DFT results

[r²SCAN] rubidium ruthenium oxide Rb4RuO4 [I4/m]: paramagnetic Curie temperature θ_p = -21 K